Crystal & Symmetry & Functional & R2SCAN gap without the coupling [eV] \\
\hline
TaKCs$_{2}$Po$_{4}$ & I$\bar{4}$2m, no. 121 & r²SCAN & 1.40 \\
BiCaKF$_{6}$ & P$\bar{6}$, no. 174 & r²SCAN & 6.04 \\
C$_{9}$H$_{12}$N$_{2}$O$_{3}$ & P$\bar{1}$, no. 2 & r²SCAN & 3.74 \\
C30H24CdN4O8 & P-1 & r²SCAN & 2.62 \\
SnBaNa$_{2}$O$_{4}$ & I$\bar{4}$2m, no. 121 & r²SCAN & 3.22 \\
Rb$_{3}$SeO$_{4}$F & P$\bar{4}$3m, no. 215 & r²SCAN & 4.82 \\
Ba5B4O10F2 & C2/c & r²SCAN & 5.29 \\
C$_{4}$H$_{12}$Cl$_{3}$CuN$_{2}$ & C2/c, no. 15 & r²SCAN & 3.29 \\
C$_{7}$H$_{5}$ONS & P2$_{1}$, no. 4 & r²SCAN & 3.38 \\
CaCsI$_{2}$Br & P4/mmm, no. 123 & r²SCAN & 4.28 \\
GaSbO$_{4}$ & I4$_{1}$md, no. 109 & r²SCAN & 1.73 \\
C11H14N4 & P-1 & r²SCAN & 3.57 \\
ScBeRbTe$_{3}$ & Cmcm, no. 63 & r²SCAN & 1.17 \\
CaP$_{3}$ & C2/m, no. 12 & r²SCAN & 0.30 \\
Ag$_{2}$CeTl$_{2}$Te$_{4}$ & C2/m, no. 12 & r²SCAN & 0.24 \\
C$_{11}$H$_{14}$ClNO$_{2}$ & P2$_{1}$, no. 4 & r²SCAN & 4.32 \\
LuSe$_{2}$Br$_{2}$ & P$\bar{1}$, no. 2 & r²SCAN & 1.37 \\
C$_{17}$H$_{11}$N$_{3}$O$_{3}$ & P2$_{1}$, no. 4 & r²SCAN & 1.77 \\
Y$_{5}$FrS$_{8}$ & C2/m, no. 12 & r²SCAN & 2.56 \\
Mg$_{2}$SrBr$_{6}$ & P$\bar{3}$1m, no. 162 & r²SCAN & 5.06 \\
PaRbAs$_{2}$O$_{6}$ & R$\bar{3}$, no. 148 & r²SCAN & 2.97 \\
K4BaF6 & R-3c & r²SCAN & 6.23 \\
CaBrCl & P2$_{1}$/m, no. 11 & r²SCAN & 5.13 \\
RaCu2O4 & I41/a & r²SCAN & 0.93 \\
C6H6N4O & P21/c & r²SCAN & 2.17 \\
SnZrF$_{6}$ & Fm$\bar{3}$m, no. 225 & r²SCAN & 4.64 \\
ordered Cs$_{1.5}$Na$_{0.5}$AgAs & Pm, no. 6 & r²SCAN & 1.17 \\
K2LiInP2 & Ibam & r²SCAN & 1.80 \\
C$_{7}$H$_{5}$FO$_{2}$ & P2$_{1}$/c, no. 14 & r²SCAN & 3.60 \\
C4H4O5N & P-1 & r²SCAN & 2.90 \\
C$_{4}$H$_{6}$BF$_{4}$LiO$_{2}$ & P2$_{1}$2$_{1}$2$_{1}$, no. 19 & r²SCAN & 6.12 \\
AgGaSiS4 & I-4 & r²SCAN & 2.83 \\